Calculated properties

1. ordered Al0.625In0.375N in Cm: LDA computed E_gap 1.71 eV